First-principles data

DD-PBE0 on HSE06 geometries predicts that the Cd_Ga-Zn_Ga associate in GaN (charge 0, spin 1, about C1 symmetry, nucleus: Ga with 4 N at 1.93 to 1.95 Å, 1.93 Å from the atom with the most spin, mean of 2 alike) has a net spin on the atom (in its Voronoi cell) of -0.003 electrons.
DD-PBE0 on HSE06 geometries gives the Si_C-Oᵢ associate in 4H-SiC (space group P6₃mc, no. 186) (4H polytype, charge +1, spin 1/2, on the quasi-cubic site of C, about C1 symmetry, nucleus: Si with 1 O at 1.63 Å and 3 Si at 2.12 to 2.28 Å, part of the defect and with the most spin) (remark: this charge is never the stable one) a net spin on the atom (in its Voronoi cell) of 0.327 electrons.
r²SCAN on HSE06 geometries predicts that the Bi_Si-Zn_Si associate in Si (charge 0, spin 1/2, about Cs symmetry, nucleus: Si with 4 Si at 2.35 to 2.36 Å, 3.76 Å from the atom with the most spin) (remark: probably depends on the cell's size) has a net spin on the atom (in its Voronoi cell) of 0.029 electrons.
r²SCAN on HSE06 geometries gives the C_Al-Ca_Al associate in α-Al₂O₃ (space group R3̄c, no. 167) (charge -1, spin 1/2, about C1 symmetry, nucleus: C with 3 O at 1.34 to 1.43 Å, part of the defect and with the most spin) a net spin on the atom (in its Voronoi cell) of 0.703 electrons.
PBEsol on HSE06 geometries gives the S_O-W_Hf associate in monoclinic HfO₂ (charge 0, spin 1, on the O site with 3 Hf at a mean 2.08 Å, about C1 symmetry, nucleus: Hf with 7 O at 2.04 to 2.25 Å, 3.34 Å from the atom with the most spin) a net spin on the atom (in its Voronoi cell) of 0.011 electrons.
DD-PBE0 on HSE06 geometries predicts that a Mo_In center in bixbyite In₂O₃ (charge +2, spin 1/2, on the In site with 6 O at a mean 2.19 Å, about C2 symmetry, nucleus: Mo with 6 O at 1.87 to 2.19 Å, part of the defect and with the most spin) has a net spin on the atom (in its Voronoi cell) of 0.809 electrons.
PBEsol on HSE06 geometries gives the Cl_O-Fᵢ associate in monoclinic ZrO₂ (space group P2₁/c, no. 14) (charge -1, spin 1/2, on the O site with 3 Zr at a mean 2.09 Å, about C1 symmetry, nucleus: F with 3 Zr at 2.14 to 2.56 Å and 1 O at 2.29 Å, part of the defect, 3.37 Å from the atom with the most spin) a net spin on the atom (in its Voronoi cell) of 0.008 electrons.
PBEsol on HSE06 geometries predicts that the C_O-F_O associate in HfZrO₄ (space group Pc, no. 7) (polar orthorhombic phase, Hf and Zr in alternate (001) planes, charge 0, spin 1/2, on the O site with 1 Hf and 2 Zr at a mean 2.11 Å and the O site with 2 Hf and 2 Zr at a mean 2.19 Å, about C1 symmetry, nucleus: F with 2 Zr at 2.20 to 2.28 Å, 1 Hf at 2.26 Å and 1 O at 2.44 Å, part of the defect, 2.82 Å from the atom with the most spin) (remark: this charge is never the stable one) has a net spin on the atom (in its Voronoi cell) of 0.001 electrons.
DD-PBE0 on HSE06 geometries predicts that a Co_Si center in sinoite (Si₂N₂O) (charge -1, spin 2, about C1 symmetry, nucleus: Si with 1 O at 1.63 Å and 3 N at 1.68 to 1.74 Å, 2.96 Å from the atom with the most spin) has a net spin on the atom (in its Voronoi cell) of 0.013 electrons.
HSE06 predicts that the Va_Ge-Hᵢ associate in Ge (at the measured lattice, charge 0, spin 1/2, about Cs symmetry, nucleus: Ge with 4 Ge at 2.44 to 2.49 Å, 5.89 Å from the atom with the most spin, mean of 2 alike) (remark: probably depends on the cell's size; sensitive to the k-mesh) has a net spin on the atom (in its Voronoi cell) of 0.035 electrons, a net s spin on the atom (in its PAW sphere) of 0.003 electrons and a net p spin on the atom (in its PAW sphere) of 0.019 electrons.
DD-PBE0 on HSE06 geometries predicts that a Bi_Si center in α-quartz SiO₂ (space group P3₂21, no. 154) (charge 0, spin 1/2, about C1 symmetry, nucleus: Si with 4 O at 1.59 to 1.63 Å, 1.62 Å from the atom with the most spin) has a net spin on the atom (in its Voronoi cell) of 0.000 electrons.
PBEsol on HSE06 geometries predicts that a C_O center in hexagonal La₂O₃ (space group P3̄m1, no. 164) (charge 0, spin 1, on the O site with 6 La at a mean 2.73 Å, about C2h symmetry, nucleus: La with 7 O at 2.36 to 2.74 Å, 5.14 Å from the atom with the most spin, mean of 4 alike) has a net spin on the atom (in its Voronoi cell) of 0.001 electrons.
r²SCAN on HSE06 geometries gives a Ni_B center in cubic BN (charge +1, spin 1, about Cs symmetry, nucleus: Ni with 4 N at 1.77 Å, part of the defect and with the most spin) a net spin on the atom (in its Voronoi cell) of 1.207 electrons.
HSE06 predicts that the F_O-F_O associate in bixbyite Y₂O₃ (charge +1, spin 1/2, about C1 symmetry, nucleus: Y with 5 O at 2.21 to 2.35 Å and 1 F at 2.49 Å, 4.07 Å from the atom with the most spin, mean of 2 alike) (remark: this charge is never the stable one) has a net spin on the atom (in its Voronoi cell) of 0.131 electrons, a net s spin on the atom (in its PAW sphere) of 0.007 electrons, a net p spin on the atom (in its PAW sphere) of 0.024 electrons, a net d spin on the atom (in its PAW sphere) of 0.056 electrons and a net f spin on the atom (in its PAW sphere) of 0.004 electrons.
HSE06 predicts that the N_P-O_P associate in InP (charge 0, spin 1/2, about Cs symmetry, nucleus: P with 4 In at 2.55 to 2.60 Å, 4.44 Å from the atom with the most spin, mean of 2 alike) has a net spin on the atom (in its Voronoi cell) of 0.016 electrons, a net s spin on the atom (in its PAW sphere) of 0.002 electrons, a net p spin on the atom (in its PAW sphere) of 0.005 electrons and a net d spin on the atom (in its PAW sphere) of 0.001 electrons.
PBEsol on HSE06 geometries predicts that N on P's site next to a vacancy of P in zinc-blende GaP (space group F-43m) (charge 0, spin 1/2, about C1 symmetry, nucleus: P with 4 Ga at 2.35 to 2.45 Å, 2.45 Å from the atom with the most spin) (remark: this charge is never the stable one) has a net spin on the atom (in its Voronoi cell) of 0.060 electrons.
HSE06 predicts that the Li_Ga-Zr_Ga associate in beta-Ga₂O₃ (space group C2/m, no. 12) (charge +1, spin 1, on the Ga site with 4 O at a mean 1.84 Å and the Ga site with 6 O at a mean 2.00 Å, about C1 symmetry, nucleus: Ga with 4 O at 1.81 to 1.89 Å, 3.54 Å from the atom with the most spin) has a net spin on the atom (in its Voronoi cell) of -0.006 electrons, a net s spin on the atom (in its PAW sphere) of -0.005 electrons, a net p spin on the atom (in its PAW sphere) of -0.010 electrons and a net d spin on the atom (in its PAW sphere) of 0.005 electrons.
DD-PBE0 on HSE06 geometries gives the Hf_Si-Va_N associate in beta-Si₃N₄ (space group P6₃/m, no. 176) (charge -2, spin 1/2, on the N site with 3 Si at a mean 1.74 Å, about Cs symmetry, nucleus: Si with 4 N at 1.68 to 1.76 Å, 3.06 Å from the atom with the most spin) a net spin on the atom (in its Voronoi cell) of 0.059 electrons.
DD-PBE0 on HSE06 geometries predicts that the Ca_Al-Y_Al associate in AlN (charge +1, spin 1, about Cs symmetry, nucleus: Ca with 5 N at 2.19 to 2.69 Å, part of the defect, 2.21 Å from the atom with the most spin) has a net spin on the atom (in its Voronoi cell) of 0.099 electrons.
r²SCAN on HSE06 geometries predicts that the Ga_Si-Ga_Si associate in zinc-blende SiGe (an ordered alloy, charge -1, spin 1/2, about C2v symmetry, nucleus: Ge with 3 Si at 2.39 to 2.40 Å and 1 Ga at 2.45 Å, 3.92 Å from the atom with the most spin, mean of 2 alike) (remark: the cell is far too small for this state) has a net spin on the atom (in its Voronoi cell) of 0.046 electrons.
DD-PBE0 on HSE06 geometries predicts that the P_Si-Hᵢ associate in zircon (ZrSiO₄) (charge -1, spin 1/2, about C1 symmetry, nucleus: Zr with 8 O at 2.20 to 2.36 Å, with the most spin) (remark: this charge is never the stable one) has a net spin on the atom (in its Voronoi cell) of 0.734 electrons.
r²SCAN on HSE06 geometries gives vanadium (V, which isn't a vacancy) on Ti's site in rutile TiO2 (space group P42/mnm) (charge 0, spin 1/2, about C2v symmetry, nucleus: Ti with 6 O at 1.94 to 1.98 Å, 3.58 Å from the atom with the most spin, mean of 4 alike) (remark: its structure isn't quite that of the measured centre) a net spin on the atom (in its Voronoi cell) of 0.011 electrons.
HSE06 gives the F_O-Hᵢ associate in MgO (charge +1, spin 1/2, about C3v symmetry, nucleus: F with 1 H at 1.98 Å and 3 Mg at 2.05 Å, part of the defect, 1.98 Å from the atom with the most spin) (remark: this charge is never the stable one) a net spin on the atom (in its Voronoi cell) of 0.049 electrons, a net s spin on the atom (in its PAW sphere) of 0.005 electrons and a net p spin on the atom (in its PAW sphere) of 0.039 electrons.
r²SCAN on HSE06 geometries predicts that Be on C's site in C (space group Fd-3m) (charge 0, spin 1, about Cs symmetry, nucleus: C with 4 C at 1.50 to 1.55 Å, 1.5 Å from the atom with the most spin, mean of 2 alike, the lower in isotropic coupling's size of 2 such) has a net spin on the atom (in its Voronoi cell) of 0.014 electrons.